Computed values

## low-density amorphous structure of InGaZnO4 at 5.24 grams per cubic centimetre, Ga atom (neighbours O at 1.82, 1.86 and 1.94 Å; H at 1.62 Å; nearest metal Ga at 2.94 Å; 1.62 Å from the defect) at interstitial H (charge -1; as H on metal; nearest metals Ga at 1.6 Å, Zn at 1.8 Å, Ga at 3.0 Å, Zn at 3.2 Å and Ga at 3.3 Å)
HSE06 on r²SCAN geometries results
remark: such values missed their lab check; a learned potential made the glass; usually not the lowest form at this charge
nuclear quadrupole coupling constant C_Q of ⁷¹Ga: 32.8 MHz
quadrupolar asymmetry: 0.17